Calculated properties

Crystal; Symmetry; Case; Functional; Remark; Result
Ba2SrNbO5(OH); #1; -; DFT (r2SCAN); -; cell volume per atom 15.3 Å^3/atom
Pb2TeI2; #156; carriers: electrons; a model fitted to full electron-phonon transport (PBEsol, on bands fitted to HSE06's, with spin-orbit coupling); -; peak directionally averaged thermoelectric power factor for electrons, predicted by a model fit to full matrix elements 5.9 μW/(cm K²)
rock-salt RaSe; -; -; r2SCAN+rVV10; -; total magnetic moment per atom 0.00 μ_B/atom
Li2MgPb3; P4/mmm; -; DFT (r2SCAN); -; Ep,mid/Ep,max of the three principal plasma energies 1
Cs2HfS3; #63; -; r2SCAN+rVV10; -; static dielectric constant ε0 8.8
Bi2InAlSe5; #156; -; HSE06 with spin-orbit coupling; -; "single-axis share of the spin texture at the conduction band minimum in HSE06 50 %; CBM spin splitting (HSE06) 121 meV; HSE06+SOC band gap 0.09 eV; fraction of the valence-band-edge spin texture along a single axis (HSE06) 50 %; VBM spin splitting (HSE06) 103 meV; HSE06 Rashba coefficient αR at the CBM 1.65 eV Å"
Na2MgGeS4; #121; -; DFT (r2SCAN); without LO-TO splitting; highest-frequency Γ mode without LO–TO splitting 411 cm^-1
Mg2V2O7; C2/m; -; DFT (r2SCAN); -; "ω_max(Γ) without LO-TO splitting 932 cm^-1; phonon frequency ω of the strongest Raman-active mode with 120 < ω < 400 cm⁻¹ 325 cm^-1; scattering efficiency S of the strongest band at Raman shifts from 120 to 400 cm⁻¹ 219.3 10⁻⁹ per cm and steradian; total Raman dS/dΩ (non-LO modes, 120–400 cm⁻¹) 712.8 10⁻⁹ per cm and steradian; area of the dominant Raman band in the 120–400 cm⁻¹ window normalised to the whole-spectrum area 12 %"
CsGaSiO4; #33; -; DFT (r2SCAN); -; cell volume per atom 16.9 Å^3/atom
Hf2TiC2Cl2; R-3m; -; r2SCAN+rVV10; -; "width of the photon-energy range with indefinite permittivity 1.08 eV; CIELAB chroma 3; color coordinate L* 60; CIE a* 0.00; CIELAB b* 3; lowest principal plasma energy 0.45 eV"
HfZrO2Se2; #146; -; DFT (r2SCAN); -; theoretical bandgap energy 2.50 eV
W2Mo; P-3m1; -; DFT (r2SCAN); -; "volumetric mass density 16.22 g/cm^3; decomposition energy ΔEd (compound minus competing phases) 3 meV/atom; cohesive energy of the solid 7.19 eV per atom; DOS(EF) 0.44 per eV per atom"
α-cristobalite SiO2; #92; -; r2SCAN, averaged at 300 K; -; average effective mass of holes 2.46 m_e
Ga3AsS3; #7; -; DFT (r2SCAN); -; average electron effective mass 0.18 m_e
BaCuSb; #187; -; DFT (PBEsol); -; E_f -0.70 eV per atom
KMn2AsSe; I4mm; -; hybrid DFT (HSE06); -; theoretical bandgap energy 1.72 eV
CaYNi2As2; #194; -; DFT (r2SCAN); -; "volumetric mass density 5.85 g/cm^3; decomposition energy ΔEd (compound minus competing phases) 8 meV/atom; cohesive energy of the solid 4.59 eV per atom; DOS(EF) 0.33 per eV per atom"
Hf2ZnB2; P-6m2; -; DFT (r2SCAN); -; E_f -0.64 eV per atom
WMo2Se2S4; #156; -; r2SCAN+D4; -; average electron effective mass 0.65 m_e
AgBiS2; #166; -; DFT (LDA); -; theoretical minimum direct energy gap 1.05 eV
MgHgIn; #44; -; DFT (r2SCAN); -; "volumetric mass density 8.22 g/cm^3; cohesive energy of the solid 1.60 eV per atom; DOS(EF) 0.38 per eV per atom"
ZnS3; #43; -; DFT (r2SCAN); -; E_f -0.22 eV per atom
BaMo2P2; I4/mmm; -; DFT (PBEsol); -; "volumetric mass density 6.43 g/cm^3; DOS(EF) 0.66 per eV per atom"
LiGa2Al2; I4/mmm; -; DFT (r2SCAN); -; "decomposition energy ΔEd (compound minus competing phases) 17 meV/atom; DOS(EF) 0.17 per eV per atom"
KBr2; #12; -; r2SCAN+rVV10; -; cell volume per atom 36.0 Å^3/atom
Tl2ZrSnS4; C2/c; -; DFT (r2SCAN); -; E_f -1.00 eV per atom
Tl4ZrS4; #14; -; hybrid DFT (HSE06); -; theoretical minimum direct energy gap 2.83 eV
Ni2RhH3; I4/mmm; -; DFT (r2SCAN); -; total magnetic moment per atom 0.10 μ_B/atom
MoPN; #156; -; DFT (r2SCAN); -; cell volume per atom 12.3 Å^3/atom
MgZn2; #191; -; a learned potential, quasi-harmonic to first order, on a structure that the potential relaxed and DFT didn't; -; "MLIP-predicted CLTE at T = 300 K, averaged over the three axes 24.8 ×10⁻⁶ K⁻¹; mean Grüneisen constant at 300 K using a machine-learned force field 1.76; constant-volume temperature derivative of pressure at 300 K from a machine-learned force field 4.11 MPa/K; linear thermal expansion coefficient along the a axis at 300 K from a machine-learning potential 16.4 ×10⁻⁶ K⁻¹; linear thermal expansion coefficient along the b axis at 300 K from a machine-learned potential 16.4 ×10⁻⁶ K⁻¹; axial thermal expansivity (1/c)(dc/dT) at 300 K from an ML potential 41.6 ×10⁻⁶ K⁻¹"
dhcp FeH; -; -; DFT (r2SCAN); -; "√⟨v_F²⟩ 3.85 10⁵ m/s; squared plasma energy (ħω_p)² of the majority spin channel less that of the minority channel 11.9 eV²"
LiInSnO4; Imma; -; hybrid DFT (HSE06); -; "theoretical minimum direct energy gap 3.95 eV; volumetric mass density 5.69 g/cm^3; decomposition energy ΔEd (compound minus competing phases) 18 meV/atom"